DFT results

With r2SCAN+rVV10, we obtain for Y2C electride in R-3m (no spin) a density of 4.58 g/cm³, a cohesive energy of 5.88 eV/atom and a states at Fermi level of 0.909 per eV per atom.